formula  symmetry  case  method  remark  result  expt.
an isolated pair of neutral Cr and Zn atoms  -  lowest electronic state found, head-on collision, by centre-of-mass energy  scalar-relativistic CCSD(T)  not checked against measurements; less sure, as one determinant describes the pair poorly  closest-approach distance at 30 eV 1.261 Å  -
cubic Au$_{4}$Al  #198  -  r2SCAN  -  a-axis length 6.978 Å  a = 6.92 Å (β', cP20)
amorphous In-Ga-Zn-O (In:Ga:Zn = 5:1:3)  -  In atom (bonded to 5 O at 2.05 to 2.22 Å), pristine structure from quench run 4  HSE06 on r²SCAN geometries  such values missed their lab check, which had only other elements; a learned potential made the glass  indium-115 quadrupolar coupling C_Q 184 MHz  -
bare Mo(110)  -  tetrakis(dimethylamido)molybdenum adsorbed on a full inhibitor layer of aniline (bound by aniline → C6H6N* + ½ H2; 2.6 per nm²), 1.54 nm² cell  transition-state theory on optB88-vdW//r²SCAN+rVV10  not checked against measurements; with estimated vibrations  Arrhenius activation energy for molecular desorption (250 °C) 0.78 eV; log10 of the rate coefficient for molecular desorption in s⁻¹ at 150 °C 9.3; log10 of the rate coefficient for molecular desorption in s⁻¹ at 250 °C 11.1; log10 of the rate coefficient for molecular desorption in s⁻¹ at 350 °C 12.3  -
amorphous In-Ga-Zn oxide (In:Ga:Zn = 2:2:1)  -  In atom (bonded to 6 O at 2.13 to 2.27 Å), defect-free, quenched sample 7  LAK on r²SCAN geometries  such values missed their lab check, which had only other elements; a learned potential made the glass  indium-115 quadrupolar coupling C_Q 164 MHz  -
gaseous Sc(OMe)  -  name: methoxoscandium  ωB97M-V//ωB97X-D3(BJ)  -  Sc 3d weight in the excess-electron MO of the relaxed anion 71 %; Sc 4s weight in the excess-electron MO of the relaxed anion 7 %; proportion of the added electron's orbital lying outside the occupied shells of the free atoms at the optimized anion geometry 22 %; rms radius of the added electron's orbital at the anion equilibrium geometry 1.4 Å  -
the gas-phase reaction BMe2(OH) → BMe(OH) + Me  -  -  ωB97M-V//PBE0-D3(BJ)  not checked against measurements  bond dissociation energy at 298 K (as an enthalpy) 438.6 kJ mol⁻¹; reaction Gibbs free energy at 298 K and 1 bar 391 kJ mol⁻¹; reaction Gibbs free energy at 500 K and 1 bar 358 kJ mol⁻¹; reaction Gibbs free energy at 700 K and 1 bar 325 kJ mol⁻¹  -
the gas-phase oxidative addition Ru(cymene) + NH3 → RuH(cymene)(NH2)  -  cymene: p-cymene  ωB97X-D3(BJ) (ωB97X-V for some structures)  -  entropy change of the reaction at 298 K and 1 bar -171.8 J/(mol K); change in zero-point energy on reaction 7.0 kJ mol⁻¹  -
reaction Ti(CH3CH(CH3)O)(NH3)* → Ti(CH3CH(CH3)O)* + NH3* on N/Ti-terminated TiN(100)  -  -  rev-vdW-DF2  this method missed its lab check  barrier height from the adsorbed reactant to the transition state 0.73 eV  -
H-terminated GaN(0001) apart from the reaction site  -  reaction NH3(g) + C2H5* → NH2* + C2H6(g) (exchange with a surface group; the molecule's H atom bonds to the surface group's C atom, and the rest of the molecule stays on the surface) at a surface Ga atom, H on 3 of every 4 surface atoms, including a neighbouring Ga, 1.05 nm² slab cell  HSE06-D3(BJ)//r²SCAN+rVV10  not checked against measurements  adsorption energy before reaction, E(adsorbed) − E(separated) -1.93 eV; energy change on going from the separated reactants to the separated products -0.58 eV; pre-desorption reaction energy, from separated reactants to adsorbed products -1.09 eV; E$_{des}$ of the gaseous product 0.51 eV  -
hydroxylated monoclinic ZrO$_{2}$($\bar{1}$11) with 4.5 bridging OH nm⁻²  -  reaction Mo(PhEt)2 → Mo(PhEt)* + PhEt (Mo(PhEt)2 = bis(ethylbenzene)molybdenum), 1.33 nm² supercell  rev-vdW-DF2//r²SCAN+rVV10  r2SCAN+rVV10 missed its lab check on barriers; a higher saddle may lie on the way; a lower path may exist  activation energy E$_{a}$ referenced to the adsorbed state 1.83 eV; apparent activation energy relative to the separated reactants 0.92 eV  -
Si–Si oxidation reaction between the HO$_{2}$⁻ anion and the Si(SiH$_{3}$)$_{2}$(OH)–SiH$_{3}$ molecular cluster model of silicon in water  -  3 more waters included explicitly, 1 mol dm⁻³ etchant, oxidation proceeds stepwise  DLPNO-CCSD(T)/CBS//B3LYP-D4 plus ωB97M-V/SMD solvation  this method missed its lab check; the change with temperature is unreliable  log10 of the per-bond transition state theory rate in s⁻¹ at 80 °C in 1 M etchant 7.2  -
polar orthorhombic (Pca21) HfO$_{2}$ with Mg on 3.12% of the cation sites and compensating vacancies on 1.56% of the O sites  -  zero external stress, single Hf$_{31}$MgO$_{63}$ SQS cell, concerted ferroelectric switching by O migration across the cation layers via Pbcm  r²SCAN+rVV10  not checked against measurements  barrier height for polarization switching 160.2 meV per formula unit; ΔE(reversed − initial), same dopant site occupancy 0.0 meV per formula unit; ½ΔP on switching, c-axis component 66.7 μC/cm²  -
gas-phase dissociation CH2FCHF → CHF=CHF + H  -  parent molecule: 1,2-difluoroethyl radical  B2GP-PLYP-D3(BJ)//ωB97X-D3(BJ)  not checked against measurements  BDE at 0 K 1.62 eV  -
gaseous RhCp(N2)  -  name: (cyclopentadienyl)(dinitrogen)rhodium  binary-encounter-Bethe (BEB) theory on Hartree-Fock orbitals with an ωB97M-V threshold  not checked against measurements; Hartree-Fock's electronic state may differ from DFT's; a ground state's spin is unsure  total cross section for ionization by electron impact at 8 eV 0.290 Å²; total cross section for ionization by electron impact at 10 eV 1.07 Å²; total cross section for ionization by electron impact at 12 eV 2.13 Å²; total cross section for ionization by electron impact at 15 eV 4.00 Å²; total cross section for ionization by electron impact at 20 eV 7.61 Å²; total cross section for ionization by electron impact at 30 eV 13.3 Å²  -
surface-bound NbH$_{2}$ on silicon-terminated NbSi$_{2}$(10$\bar{1}$2)  -  -  optB88-vdW//rev-vdW-DF2  the same calculation in rev-vdW-DF2 missed its lab check; the surface itself rearranges  E$_{f}$ relative to Nb(s) and H$_{2}$(g) -0.52 eV  -
a-In-Ga-O (cation ratio In:Ga = 1:1)  -  O atom (neighbours Ga at 1.82 Å (which has 4 O), Ga at 1.90 Å (4 O), In at 2.25 Å (5 O), In at 2.56 Å (7 O); 2.57 Å from the defect) at an O vacancy (charge +2; the missing O was bonded to 2 In and 1 Ga; nearest metals Ga at 2.5 Å, In at 2.5 Å, In at 2.6 Å, Ga at 2.7 Å and In at 3.4 Å)  r²SCAN with a full core hole  such values missed their lab check; a learned potential made the glass  defect-induced shift of the same atom's O K-edge onset -0.06 eV; O K-edge NEXAFS centroid shift referenced to the same atom without the defect -0.22 eV  -
bare, unpassivated ($\bar{1}$11) surface of the monoclinic polymorph of HfO$_{2}$  -  N atom (in C9H24HfN3; bonded to 2 C and Hf) of the adsorbed product of the step Hf(NEtMe)4 → Hf(NEtMe)3* + NEtMe*, adsorbed at an areal density of 0.76/nm²  HSE06 ΔSCF on r²SCAN+rVV10 geometries  its lab check passed, but had no case like this; the product may have lower forms  N 1s binding energy (referenced to the vacuum level of the adsorbate-free surface, calibrated to one measured line) 402.94 eV  -
(2×2)-O/Ru(0001) with 1/4 ML of O at hcp sites  -  reaction MoF6 → MoF5* + F*, 1.01 nm² slab cell, gas phase at 10 Pa  transition-state theory on r²SCAN+rVV10  this method missed its lab check on sticking probabilities; a structure isn't fully relaxed; the product can fall back, so it assumes a further step that takes 1 s  log10 of the net turnover frequency in s⁻¹ at 150 °C, neglecting competing reactions 4.2; log10 of the net turnover frequency in s⁻¹ at 250 °C, neglecting competing reactions 4.2; log10 of the net turnover frequency in s⁻¹ at 350 °C, neglecting competing reactions 3.0; log10 of the net turnover frequency in s⁻¹ at 450 °C, neglecting competing reactions 1.0  -
a-In-Zn-O (cation ratio In:Zn = 1:5)  -  Zn atom (neighbours O at 1.90, 1.91 and 1.96 Å; H at 1.71 Å; nearest metal Zn at 3.01 Å; 1.71 Å from the defect) at an O vacancy holding two H (charge +1; as two H on metals; the missing O was bonded to 4 Zn; nearest metals Zn at 1.8 Å, Zn at 1.9 Å, Zn at 2.3 Å, Zn at 2.4 Å and Zn at 3.1 Å)  HSE06 on r²SCAN geometries  a learned potential made the glass; the structure isn't a minimum in HSE06; the isotropic part lacks core polarization; this form is never the stable one in HSE06  isotropic ⁶⁷Zn hyperfine coupling constant -22.1 MHz; smallest-magnitude principal component of the zinc-67 hyperfine interaction -3.6 MHz; principal ⁶⁷Zn hyperfine coupling constant of intermediate magnitude -27.3 MHz; largest-magnitude principal value of the ⁶⁷Zn hyperfine tensor -35.5 MHz  -
AlCpCl adsorbed on Al/Ni-terminated NiAl(110)  -  -  rev-vdW-DF2  -  closest Al(ads)–Ni(surf) contact 2.41 Å; shortest bond from adsorbate Al to surface Al 2.84 Å; closest Cl(ads)–Al(surf) contact 2.53 Å; d$_{max}$(C-C) within the adsorbate 1.46 Å; longest Al-C bond length in the adsorbate 2.20 Å; aluminum–chlorine bond length in the adsorbate 2.29 Å  -
gaseous Ti(O)H2⁻  -  doublet, anion of: dihydridooxotitanium  ωB97X-D3(BJ)  -  distance between the titanium and oxygen atoms 1.648 Å; distance from central Ti to ligand H 1.868 Å; θ(H–Ti–H) 123 degrees; ∠H–Ti–O 118 degrees  -
amorphous Ta$_{2}$O$_{5}$ with 4.7×10¹⁴ OH/cm²  -  H2 adsorbed on a full inhibitor layer of bis(dimethylamino)dimethylsilane (bound by SiMe2(NMe2)2 + H* → SiC4H12N* + C2H7N; 3.1 per nm²), 1.27 nm² supercell  optB88-vdW//r²SCAN+rVV10  r2SCAN+rVV10 missed its lab check on layers' densities and losses; one patch of a glass that a learned potential made; the slab has a lower form  adsorption energy of the intact molecule, negative when bound -0.06 eV  -
ZrCp(NMe2)3 adsorbed on Ge(100)-(2×1), with one Cl on each dimer atom  -  not dissociated, surface concentration 0.78E14 cm-2  r²SCAN+rVV10  not checked against measurements; the gap nearly closes, so it's sensitive to the cell and method; at best metastable, as a reacted form is lower in r2SCAN+rVV10  ΔE$_{ads}$ (negative means binding) -0.67 eV  -
intermediate formed when MoCl$_{4}$ undergoes gas-phase ligand exchange with Al(CH$_{3}$)$_{3}$ to yield Mo(CH$_{3}$)Cl$_{3}$ and Al(CH$_{3}$)$_{2}$Cl  -  spin triplet, original bonds retained alongside the new ones  ωB97X-V  -  molybdenum–aluminum interatomic distance for the additional bond joining the reactants 2.68 Å; Mo-Al Mayer bond order (extra bond between the reactants) 0.21; molybdenum–carbon interatomic distance for the additional bond joining the reactants 2.60 Å; Mo-C Mayer bond order (extra bond between the reactants) 0.36; net charge of the first reactant fragment from Hirshfeld population analysis -0.15 e; net spin population on the first reactant fragment 1.93  -
hexagonal boron nitride  -  point defect C$_{B}$  DD-RSH-CAM  this method missed its lab check on levels  free-to-bound emission linewidth at room temperature (hole capture in charge state 0) 0.67 eV  -
gaseous BF(NH2)  -  name: amidofluoroboron  r²SCAN-D4//ωB97X-D3(BJ)  not checked against measurements  vertical ionization potential 8.96 eV; adiabatic ionization potential 7.34 eV; vertical electron affinity (VEA) -0.01 eV; adiabatic EA 0.21 eV; first VDE of the corresponding monoanion 0.49 eV  -
diamond cubic Si  Fd-3m  interstitial O, charge 0, C2 symmetry, atom: the defect's O, with 2 Si as neighbours  r2SCAN  -  angle between two O–Si bonds at the central oxygen atom 170 degrees  -
dissociative electron attachment to gas-phase TiF$_{3}$(OH) producing TiF$_{3}$⁻ and OH  -  -  PBE0-D3(BJ)//ωB97X-D3(BJ)  not checked against measurements  thermochemical threshold at 0 K 3.56 eV  -
reaction Sc(Me-amd)2* → Sc(Me-amd)* + Me-amd* on Al/Sc-terminated Al3Sc(111)  -  Me-amd: N,N'-dimethylacetamidinate  optB88-vdW//rev-vdW-DF2  the same calculation in rev-vdW-DF2 missed its lab check  barrier height from the adsorbed reactant to the transition state 1.11 eV  -
cubic Li$_{2}$AgSn  #225  geometry optimized at the r²SCAN level  PBEsol  the lattice has imaginary phonons at 295 K in one or more functionals  ρ₀λ product (constant mean free path approximation) 10.2 ×10⁻¹⁶ Ω m²  -
RuAl  Pm-3m  under a constant hydrostatic pressure of 4 GPa, in shear on (110) along [001], other stresses relaxed, stress and strain counted from the hydrostatic state  PBEsol  not checked against measurements; in r2SCAN an instability sets in before the peak  ideal shear strength τ$_{max}$ (first peak of true stress vs. strain) 19.8 GPa; engineering shear strain at peak shear stress 24.5 %  -